Calculations on a neutral iridium interstitial (Ir(i)) in sodium hexafluoroiridate(IV) (Na2IrF6) in No. 162 (supercell size: 27 atoms, reference: pure elements) with r2SCAN+D3(BJ)-ATM yield a defect formation enthalpy ΔHf of 2.8 eV.
Calculations on YMnCrSi2 in I-4m2 with TM yield an average DOS within approximately ±0.4 eV of the Fermi level of 0.622 states/eV per atom, a DOS spin polarization near EF of 6.03 % and a largest on-site spin moment of 3.012 μ_B.
With DFT (r2SCAN), we obtain for ZrTaC in No. 12 a closest atom–atom distance of 2.162 Å.
Calculations on Sr2SO5 in No. 5 with SevenNet-0 (machine-learned potential) (remark: doubtful: the cell and its end members may not have kept one structure) yield an enthalpy of mixing ΔH_mix from the Aea2 end members SrS3 and SrO3 of -299.9 meV per atom.
Calculations on LaIrAl3 in No. 107 with AM05+U yield an average DOS within approximately ±0.4 eV of the Fermi level of 0.611 states/eV per atom.
Calculations on a (010)-oriented Mg2ZrO4 surface in No. 12 (8.3 Å thick film) with DFT (PBEsol) yield a surface energy γ of 1.5 J/m2.
Calculations on a neutral As vacancy in Cd3AsI3 in Pm (28-atom cell) with HISS yield a computed max. energy gap near EF of 1.065 eV, a computed energy separation between the highest filled and lowest empty states of 0.469 eV, a total spin magnetic moment of the cell of 1 μ_B and a largest on-site spin moment of 0.101 μ_B.
With DFT (PBEsol), we obtain for Ba substituting for La in MgLa2GeO6 in R-3 (1 in 6) (remark: doubtful: the moment doesn't fit the electron count, so bands are partly filled on this k-mesh) a total spin magnetic moment of the cell of 0.866 μ_B and a largest on-site spin moment of 0.142 μ_B.
Calculations on tellurium substituting for iodine (Te(I)) in Li2YO6I in No. 148 (sublattice concentration 1/4) with DFT (PBEsol) yield a total spin magnetic moment of the cell of 1 μ_B and a largest on-site spin moment of 0.130 μ_B.
Calculations on a (100)-oriented LiCdPSe4 surface in No. 82 (15.4 Å thick film) with rVV10 yield a valence band maximum below the vacuum level of 5.8 eV.
With DFT (PBEsol), we obtain for a neutral chlorine interstitial (Cl(i)) in argyrodite Li6PO5Cl (52-atom supercell) a computed max. energy gap near EF of 5.103 eV and a computed energy separation between the highest filled and lowest empty states of 0.000 eV.
With r2SCAN+SOC, we obtain for a (010)-oriented La5IrGa2 surface in No. 55 (18.1 Å thick film) a work function Φ of 2.7 eV.